DFT results

* a-In–Ga–Zn–O with cation ratio In:Ga:Zn = 5:1:6, O atom (of a hydroxyl; neighbours In at 2.14 Å (which has 6 O), In at 2.40 Å (5 O); H at 0.988 Å; 0.99 Å from the defect) at an O vacancy holding two H (charge +2; as one H on metal and a hydroxyl; the missing O was bonded to 2 In and 1 Ga; nearest metals Ga at 1.8 Å, In at 2.3 Å, In at 2.4 Å, Zn at 3.4 Å and Zn at 3.7 Å): LAK on r2SCAN geometries (remark: such values missed their lab check; a learned potential made the glass; the sign means little, as η is near 1) ¹⁷O quadrupolar coupling constant C_Q 4.99 MHz, asymmetry ηQ of the quadrupole coupling tensor 0.96
* amorphous Ga-Zn oxide (Ga:Zn = 2:1), O atom (bonded to 3 Ga; 2.46 Å from the defect) at an O vacancy (charge 0; the missing O was bonded to 2 Ga and 1 Zn; nearest metals Zn at 1.5 Å, Ga at 1.6 Å, Ga at 1.8 Å, Ga at 3.1 Å and Ga at 3.3 Å): HSE06 on r2SCAN geometries (remark: such values missed their lab check; a learned potential made the glass) ¹⁷O quadrupolar coupling constant C_Q -2.93 MHz
* amorphous In-Ga-Zn oxide (In:Ga:Zn = 3:2:1), O atom (bonded to 2 In and 1 Zn; 3.25 Å from the defect) at interstitial H (charge -1; as a hydroxyl; nearest metals Ga at 2.4 Å, In at 2.8 Å, Zn at 2.9 Å, Zn at 3.0 Å and Ga at 3.6 Å): LAK on r2SCAN geometries (remark: such values missed their lab check; a learned potential made the glass; it may ionize in a larger cell; metals trap two of the electrons, and in HSE06 such forms are almost never as stable as charge +1; includes a lasting rearrangement of the glass) ¹⁷O quadrupolar coupling constant C_Q 5.37 MHz
* a-In–Ga–Zn–O with cation ratio In:Ga:Zn = 3:1:1, O atom (bonded to 4 In at 2.16 to 2.35 Å), melt-quench model no. 8, without defects: r2SCAN with semicore states (remark: such values missed their lab check; a learned potential made the glass) ¹⁷O quadrupolar coupling constant C_Q 3.26 MHz
* In-Ga-O in the amorphous phase (In:Ga at. ratio 1:5), O atom (bonded to 1 In and 2 Ga at 1.85 to 2.01 Å), melt-quench model no. 5, without defects: LAK on r2SCAN geometries (remark: such values missed their lab check; a learned potential made the glass) ¹⁷O quadrupolar coupling constant C_Q 4.80 MHz
* amorphous In-Ga-Zn oxide (In:Ga:Zn = 1:1:4), O atom (bonded to 1 Ga and 3 Zn at 1.87 to 2.10 Å), defect-free, quenched sample 5: r2SCAN with semicore states (remark: such values missed their lab check; a learned potential made the glass; the sign means little, as η is near 1) ¹⁷O quadrupolar coupling constant C_Q -1.84 MHz
* Ga-Zn-O in the amorphous phase (Ga:Zn at. ratio 1:2), O atom (bonded to 4 Zn; 2.72 Å from the defect) at interstitial H (charge -1; as H on metal; nearest metals Zn at 1.7 Å, Zn at 1.8 Å, Zn at 2.7 Å, Zn at 3.0 Å and Zn at 3.3 Å): HSE06 on r2SCAN geometries (remark: such values missed their lab check; a learned potential made the glass; usually not the lowest form at this charge; includes a lasting rearrangement of the glass) ¹⁷O quadrupolar coupling constant C_Q 2.57 MHz
* a-In–Ga–Zn–O with cation ratio In:Ga:Zn = 1:4:1, O atom (bonded to 1 In, 1 Ga and 2 Zn; 3.33 Å from the defect) at an O vacancy (charge 0; the missing O was bonded to 1 In, 1 Ga and 1 Zn; nearest metals In at 2.3 Å, Zn at 2.3 Å, Ga at 2.6 Å, Ga at 2.6 Å and Zn at 3.2 Å): HSE06 on r2SCAN geometries (remark: such values missed their lab check; a learned potential made the glass; it may ionize in a larger cell; includes a lasting rearrangement of the glass) ¹⁷O quadrupolar coupling constant C_Q 2.48 MHz
* In-Ga-O in the amorphous phase (In:Ga at. ratio 1:2), O atom (bonded to 2 In and 2 Ga; 3.17 Å from the defect) at an O vacancy (charge 0; the missing O was bonded to 3 Ga; nearest metals Ga at 1.6 Å, Ga at 1.7 Å, Ga at 2.3 Å, Ga at 2.9 Å and Ga at 3.1 Å): HSE06 on r2SCAN geometries (remark: such values missed their lab check; a learned potential made the glass) ¹⁷O quadrupolar coupling constant C_Q 2.06 MHz
* a-In–Ga–Zn–O with cation ratio In:Ga:Zn = 5:1:3, O atom (bonded to 2 In and 2 Zn; 3.34 Å from the defect) at an O vacancy holding one H (charge -1; as H on metal; the missing O was bonded to 2 In and 2 Zn; nearest metals In at 1.7 Å, In at 2.0 Å, Zn at 2.3 Å, Zn at 2.9 Å and Ga at 3.6 Å): r²SCAN (remark: such values missed their lab check; a learned potential made the glass; it may ionize in a larger cell; metals trap two of the electrons, and in HSE06 such forms are almost never as stable as charge +1) ¹⁷O quadrupolar coupling constant C_Q 2.73 MHz, asymmetry ηQ of the quadrupole coupling tensor 0.21
* In-Zn-O in the amorphous phase (In:Zn at. ratio 5:1), O atom (bonded to 4 In; 3.02 Å from the defect) at an O vacancy holding one H (charge +1; as H on metal; the missing O was bonded to 4 In; nearest metals In at 2.1 Å, In at 2.2 Å, In at 2.2 Å, In at 2.4 Å and In at 3.8 Å): r²SCAN (remark: such values missed their lab check; a learned potential made the glass; includes a lasting rearrangement of the glass) ¹⁷O quadrupolar coupling constant C_Q 2.17 MHz, asymmetry ηQ of the quadrupole coupling tensor 0.46
* a-In–Ga–Zn–O with cation ratio In:Ga:Zn = 10:1:1, O atom (bonded to 4 In; 3.06 Å from the defect) at an O vacancy (charge 0; the missing O was bonded to 3 In and 1 Ga; nearest metals Ga at 1.7 Å, In at 1.9 Å, In at 2.4 Å, In at 2.9 Å and In at 3.5 Å): HSE06 on r2SCAN geometries (remark: such values missed their lab check; a learned potential made the glass) ¹⁷O quadrupolar coupling constant C_Q 2.07 MHz
* a-In–Ga–Zn–O with cation ratio In:Ga:Zn = 1:3:6, O atom (of a hydroxyl; neighbours Ga at 1.92 Å (which has 4 O), Zn at 2.05 Å (4 O), Zn at 2.16 Å (4 O); H at 1.005 Å; 1.01 Å from the defect) at an O vacancy holding two H (charge +2; as one H on metal and a hydroxyl; the missing O was bonded to 4 Zn; nearest metals Zn at 1.8 Å, Zn at 2.1 Å, Zn at 2.7 Å, Zn at 2.9 Å and Ga at 3.5 Å): r²SCAN (remark: such values missed their lab check; a learned potential made the glass) ¹⁷O quadrupolar coupling constant C_Q -4.36 MHz, asymmetry ηQ of the quadrupole coupling tensor 0.18
* In-Ga-O in the amorphous phase (In:Ga at. ratio 2:1), O atom (bonded to 3 In and 1 Ga; 3.01 Å from the defect) at two interstitial H from a split H2 (charge 0; as one H on metal and a hydroxyl; the metals nearest to either H are In at 1.7 Å, Ga at 2.5 Å, In at 2.7 Å, In at 2.8 Å and In at 3.0 Å): LAK on r2SCAN geometries (remark: such values missed their lab check; a learned potential made the glass) ¹⁷O quadrupolar coupling constant C_Q 2.19 MHz
* a-In–Ga–Zn–O with cation ratio In:Ga:Zn = 2:3:1, O atom (bonded to 2 In, 1 Ga and 1 Zn; 2.60 Å from the defect) at an O vacancy with one H 5.5 Å away (charge +1; as H on metal; the missing O was bonded to 1 In and 2 Ga; the metals nearest to the vacant site are Ga at 1.8 Å, Ga at 2.1 Å, In at 2.3 Å, Ga at 2.8 Å and Ga at 3.3 Å): LAK on r2SCAN geometries (remark: such values missed their lab check; a learned potential made the glass) ¹⁷O quadrupolar coupling constant C_Q 2.57 MHz
* a-In–Ga–Zn–O with cation ratio In:Ga:Zn = 1:3:2, O atom (neighbours Zn at 1.83 Å (which has 4 O), Ga at 1.83 Å (4 O), Zn at 1.92 Å (4 O); 2.37 Å from the defect) at an O vacancy with one H 2.6 Å away (charge -1; as H on metal; the missing O was bonded to 1 Ga and 3 Zn; the metals nearest to the vacant site are Ga at 1.5 Å, Zn at 1.7 Å, Zn at 1.8 Å, Zn at 3.0 Å and Ga at 3.3 Å): r²SCAN (remark: such values missed their lab check; a learned potential made the glass; metals trap two of the electrons, and in HSE06 such forms are almost never as stable as charge +1) ¹⁷O quadrupolar coupling constant C_Q 5.67 MHz, asymmetry ηQ of the quadrupole coupling tensor 0.52
* Ga-Zn-O in the amorphous phase (Ga:Zn at. ratio 5:1), O atom (bonded to 3 Ga; 3.10 Å from the defect) at an O vacancy (charge +2; the missing O was bonded to 4 Ga; nearest metals Ga at 2.0 Å, Ga at 2.1 Å, Ga at 2.3 Å, Ga at 2.4 Å and Ga at 3.6 Å): r²SCAN (remark: such values missed their lab check; a learned potential made the glass) ¹⁷O quadrupolar coupling constant C_Q 5.05 MHz, asymmetry ηQ of the quadrupole coupling tensor 0.64
* amorphous InGaZnO4 with a low mass density of 4.75 g cm⁻³, O atom (bonded to 1 In, 1 Ga and 1 Zn; 3.23 Å from the defect) at an O vacancy holding one H (charge +1; as H on metal; the missing O was bonded to 2 In and 1 Ga; nearest metals Ga at 1.7 Å, In at 2.2 Å, In at 2.3 Å, Ga at 3.0 Å and Zn at 3.1 Å): r²SCAN (remark: such values missed their lab check; a learned potential made the glass) ¹⁷O quadrupolar coupling constant C_Q 3.63 MHz, asymmetry ηQ of the quadrupole coupling tensor 0.83
* Ga-Zn-O in the amorphous phase (Ga:Zn at. ratio 1:1), O atom (bonded to 1 Ga and 2 Zn; 3.52 Å from the defect) at interstitial H (charge +1; as a hydroxyl; nearest metals Ga at 2.4 Å, Zn at 2.6 Å, Ga at 3.2 Å, Zn at 3.4 Å and Zn at 3.6 Å): HSE06 on r2SCAN geometries (remark: such values missed their lab check; a learned potential made the glass; includes a lasting rearrangement of the glass) ¹⁷O quadrupolar coupling constant C_Q 4.82 MHz
* Ga2O3 in the amorphous phase, O atom (neighbours Ga at 1.90 Å (which has 4 O), Ga at 1.93 Å (4 O), Ga at 1.96 Å (5 O); 2.3 Å from the defect) at an O vacancy holding one H (charge +1; as H on metal; the missing O was bonded to 3 Ga; nearest metals Ga at 1.9 Å, Ga at 1.9 Å, Ga at 2.2 Å, Ga at 3.2 Å and Ga at 3.4 Å): LAK on r2SCAN geometries (remark: such values missed their lab check; a learned potential made the glass) ¹⁷O quadrupolar coupling constant C_Q 4.86 MHz, asymmetry ηQ of the quadrupole coupling tensor 0.28
* amorphous In-Zn oxide (In:Zn = 2:1), O atom (bonded to 3 In and 1 Zn; 3.66 Å from the defect) at an O vacancy holding one H (charge +1; as H on metal; the missing O was bonded to 3 In and 1 Zn; nearest metals In at 2.0 Å, Zn at 2.2 Å, In at 2.2 Å, In at 2.7 Å and Zn at 3.3 Å): r²SCAN (remark: such values missed their lab check; a learned potential made the glass) ¹⁷O quadrupolar coupling constant C_Q -1.88 MHz, asymmetry ηQ of the quadrupole coupling tensor 0.42
* amorphous In-Ga oxide (In:Ga = 1:1), O atom (bonded to 1 In and 3 Ga at 1.94 to 2.25 Å), defect-free, quenched sample 8: r2SCAN with semicore states (remark: such values missed their lab check; a learned potential made the glass) ¹⁷O quadrupolar coupling constant C_Q 4.34 MHz
* In2O3 in the amorphous phase, O atom (bonded to 4 In; 3.25 Å from the defect) at two interstitial H from a split H2 (charge 0; as one H on metal and a hydroxyl; the metals nearest to either H are In at 1.9 Å, In at 2.1 Å, In at 2.6 Å, In at 2.6 Å and In at 3.1 Å): HSE06 on r2SCAN geometries (remark: such values missed their lab check; a learned potential made the glass; includes a lasting rearrangement of the glass) ¹⁷O quadrupolar coupling constant C_Q -2.23 MHz
* amorphous In-Zn oxide (In:Zn = 1:2), O atom (bonded to 1 In and 3 Zn at 1.91 to 2.15 Å), defect-free, quenched sample 7: LAK on r2SCAN geometries (remark: such values missed their lab check; a learned potential made the glass; the sign means little, as η is near 1) ¹⁷O quadrupolar coupling constant C_Q 1.43 MHz
* In-Zn-O in the amorphous phase (In:Zn at. ratio 1:1), O atom (bonded to 2 In and 2 Zn at 2.00 to 2.45 Å), melt-quench model no. 7, without defects: LAK on r2SCAN geometries (remark: such values missed their lab check; a learned potential made the glass) ¹⁷O quadrupolar coupling constant C_Q 5.00 MHz
* a-In–Ga–Zn–O with cation ratio In:Ga:Zn = 2:1:3, O atom (bonded to 2 Ga and 1 Zn; to 1 Ga and 2 Zn without the defect; 2.78 Å from the defect) at an O vacancy with one H 2.2 Å away (charge -1; as H on metal; the missing O was bonded to 1 Ga and 2 Zn; the metals nearest to the vacant site are In at 1.6 Å, In at 1.8 Å, Ga at 2.5 Å, Zn at 2.6 Å and Zn at 3.2 Å): LAK on r2SCAN geometries (remark: such values missed their lab check; a learned potential made the glass; the structure isn't a minimum in HSE06; metals trap two of the electrons, and in HSE06 such forms are almost never as stable as charge +1; includes a lasting rearrangement of the glass) ¹⁷O quadrupolar coupling constant C_Q 4.96 MHz
* a-In–Ga–Zn–O with cation ratio In:Ga:Zn = 1:2:1, O atom (bonded to 1 In, 1 Ga and 1 Zn at 1.81 to 2.00 Å), melt-quench model no. 5, without defects: LAK on r2SCAN geometries (remark: such values missed their lab check; a learned potential made the glass) ¹⁷O quadrupolar coupling constant C_Q 4.70 MHz
* In-Zn-O in the amorphous phase (In:Zn at. ratio 1:5), O atom (bonded to 4 Zn; 3.11 Å from the defect) at interstitial H (charge -1; as a hydroxyl; nearest metals Zn at 2.4 Å, Zn at 2.5 Å, Zn at 2.7 Å, Zn at 2.8 Å and Zn at 2.8 Å): r²SCAN (remark: such values missed their lab check; a learned potential made the glass; it may ionize in a larger cell; metals trap two of the electrons, and in HSE06 such forms are almost never as stable as charge +1) ¹⁷O quadrupolar coupling constant C_Q -2.53 MHz, asymmetry ηQ of the quadrupole coupling tensor 0.59